Computed values

compound  method  remark  result
C migration along O-Si⁴⁺-O in a-SiO2 under +0.2% strain (model A, around site 100, Si-O-Si angles 144° and 140°)  HSE06 (CP2K, on relaxed structures, arrangements: 3, mesh: 1, test path: True)  -  migration barrier 2.44 eV
Ge hopping along Si⁰-Ge(for Si³⁺)-CH2(for O) at a Si(110)/SiO2 interface, model G (entry 12: Si-Si 2.52 Å, Si-O-Si 132°) at +4.0% strain  HSE06 (VASP, on a learned potential's structure, mesh: 2, spin orbit: False)  -  energy change in the hop 1.02 eV
chemisorbed oxygen on V/Cr(110) capped with one monolayer of Cr  the mean of r²SCAN and BEEF-vdW  a layer is far from its own lattice  O adsorption energy at 1/4 ML -4.65 eV; O adsorption energy from 1/4 to 1/2 ML -3.78 eV; energy of swapping the top two layers under oxygen -0.23 eV/atom
Sb-doped a-Ti0.50Si0.50/Si contact (wide sample 1, dopant on Si site 7 in plane 2, coordination: 2 Ti + 4 Si)  r2SCAN meta-GGA  -  volume added by the dopant 13.0 Å³; energy left once the dopant is taken out -1e-05 eV; volume change left once the dopant is taken out, in size 0.14 Å³
Σ13(510) boundary of Mo with C segregated to both interstitial position 1 and the compact substitutional site  r²SCAN (our DFT code, on a learned potential's structure, coarse mesh)  -  segregation energy per defect -1.46 eV; boundary energy 0.11 J/m²
oxygen on V(110), after 3 L of O2 at 350 K  BEEF-vdW (VASP)  -  adsorption energy of the last O atoms -4.86 eV; mean O adsorption energy -4.78 eV
O adsorbed on monolayer Rh on Ru/Os(0001) under +3% strain  the mean of r²SCAN and BEEF-vdW  -  O adsorption energy at 1/4 ML -2.04 eV; O adsorption energy from 1/4 to 1/2 ML -1.44 eV; O adsorption energy from 1/2 to 1 ML -1.10 eV; change in work function at 1/4 ML 0.37 eV; upright O vibration at 1/4 ML 414 cm⁻¹; energy of swapping the top two layers under oxygen 0.020 eV/atom
B-on-Si defect in atomic layer 2 (site 4, next to 4 Si atoms) of the Si/amorphous Pt0.50Si0.50 junction, sample 2  r²SCAN (VASP, relaxed)  -  segregation energy from the bulk -0.15 eV; shift of the electron barrier 0.226 eV; volume added by the dopant -11.7 Å³
In-on-Si defect in atomic layer 3 (site 2, next to 4 Si atoms) of the Si/amorphous Ti0.50Si0.50 junction, sample 1  r²SCAN (VASP, relaxed)  -  segregation energy from the bulk -0.41 eV; shift of the electron barrier 0.370 eV; volume added by the dopant 5.67 Å³
adsorbed oxygen on a single-layer Co skin on Rh(111) (slab strained by -4%)  the mean of r²SCAN and BEEF-vdW  -  O adsorption energy at 1/4 ML -2.80 eV; O adsorption energy from 1/4 to 1/2 ML -1.53 eV; O adsorption energy from 1/2 to 1 ML -1.64 eV; energy of swapping the top two layers under oxygen 0.35 eV/atom
O-decorated Σ11(332) boundary in Cu (interstitial position 1)  r²SCAN (VASP, on a learned potential's structure, cutoff ev: 450, mesh ang: 32)  -  segregation energy per defect -1.00 eV
B-on-Si defect in atomic layer 3 (site 1, next to 4 Si atoms) of the Si/amorphous Co0.50Si0.50 junction, sample 3  a tunnelling model on HSE06 + spin-orbit coupling  -  log10 of the contact resistivity in Ω cm² -9.29
H migration in the +1 charge state along O-Si⁴⁺-O at the Si(001)/SiO2 interface (model A, around site 12, Si-O-Si angles 136° and 139°)  r²SCAN (CP2K, relaxed)  -  energy change in the hop 0.520 eV
Sb dopant occupying Si site 2 in layer 5 of an amorphous Ni0.50(Si,Ge)0.50 contact to Si0.5Ge0.5 (3 Ge and 1 Si nearest neighbors, sample 4)  r²SCAN (VASP, relaxed)  -  segregation energy from the bulk -0.62 eV; shift of the electron barrier -0.944 eV; volume added by the dopant 9.44 Å³
phosphorus in place of germanium at site 11, coordinated to 6 Ti and 2 Si, inside the amorphous Ti0.50(Si,Ge)0.50 layer contacting the Si0.5Ge0.5 substrate (sample 10)  r²SCAN (our DFT code, on VASP's structure, k points: 4)  -  segregation energy from the bulk -1.39 eV; shift of the electron barrier -0.026 eV
W Σ5(100) twist GB + N_i (site 2)  HSE06 (our DFT code, on a learned potential's structure, coarse mesh)  -  segregation energy per defect -3.51 eV; boundary energy 2.22 J/m²
H3Si-OH bond activation by insertion of SiF2  MP2 (Psi4)  -  reaction energy -164.82 kJ/mol
O/Ru(0001) (ε = -3%)  r²SCAN (our DFT code, four layers)  -  O adsorption energy at 1/4 ML -2.81 eV
(10-13) ruthenium grain boundary containing an interstitial oxygen impurity in cavity 1  r²SCAN (VASP, on a learned potential's structure, cutoff ev: 450, mesh ang: 32, semicore: True)  -  segregation energy per defect -0.91 eV
a Σ3(112) grain boundary in W with O in hole 1  r²SCAN (our DFT code, on a learned potential's structure, mesh ang: 24)  -  segregation energy per defect -1.54 eV
SiF2 leaving F2(H3SiO)Si-SiF3  MP2 (Psi4, basis: cc-pwCVTZ, core: correlated)  -  reaction energy 1.190 eV
a Σ5(310) grain boundary in Cu, second form, with C in hole 2 and S for its tight atom  PET-MAD (a learned potential, grain ang: 12, relaxed ang: 8)  -  segregation energy per defect -0.46 eV; boundary energy 0.56 J/m²; excess volume 1.25 Å
H3C-SnH3 bond activation by insertion of SiH(CH3)  ωB97M-V (Psi4)  -  insertion barrier 23.18 kJ/mol
Cu Σ27(115) GB with a compressed-site vacancy (2× supercell)  LDA (CP2K, on a learned potential's structure, mesh ang: 28, transmission mesh ang: 130)  -  specific resistance 0.122 fΩ m²